{"formula": "alpha-Zr", "sg": "P63/mmc", "xc": "RPBE + Boltzmann transport with electron-phonon scattering", "phonon-limited resistivity at 295 K (along a) [μΩ cm]": 45.9, "phonon-limited resistivity at 295 K (along c) [μΩ cm]": 39.1, "phonon-limited resistivity at 295 K (from the conductivity's mean over directions) [μΩ cm]": 43.4, "electron mean free path at 295 K, as ρλ over the phonon-limited resistivity [nm]": 3.28}
{"formula": "full-Heusler LiPd2Ge", "xc": "RPBE + Boltzmann transport with electron-phonon scattering", "remark": "the same calculation in r2SCAN missed its lab check; the lattice has imaginary phonons at 295 K in one or more functionals", "phonon-limited resistivity at 295 K [μΩ cm]": 17.3, "electron mean free path at 295 K, as ρλ over the phonon-limited resistivity [nm]": 4.75}
{"formula": "HfCuGe2", "sg": "#129", "xc": "r2SCAN + Boltzmann transport with electron-phonon scattering", "remark": "this method missed its lab check", "phonon-limited resistivity at 295 K (along a) [μΩ cm]": 17.7, "phonon-limited resistivity at 295 K (along c) [μΩ cm]": 36.0, "phonon-limited resistivity at 295 K (from the conductivity's mean over directions) [μΩ cm]": 21.3, "electron mean free path at 295 K, as ρλ over the phonon-limited resistivity [nm]": 6.35}
{"formula": "CsCl-type PdCu", "xc": "PBEsol + Boltzmann transport with electron-phonon scattering", "remark": "the same calculation in r2SCAN missed its lab check", "phonon-limited resistivity at 295 K [μΩ cm]": 4.39, "electron mean free path at 295 K, as ρλ over the phonon-limited resistivity [nm]": 19.6}